{"compound": "Si", "system": "(Ge_Si–Si_i) defect complex, charge -1, spin 1/2, about Cs symmetry, nucleus: Si with 4 Si at 2.34 to 2.36 Å, 5.05 Å from the atom with the most spin, mean of 2 alike", "method": "HSE06 hybrid DFT", "remark": "probably depends on the cell's size; sensitive to the k-mesh; the isotropic part lacks core polarization", "isotropic hyperfine constant a(²⁹Si) [MHz]": -38.9, "A_dip(²⁹Si) (A∥ = A_iso + 2A_dip) [MHz]": -0.41}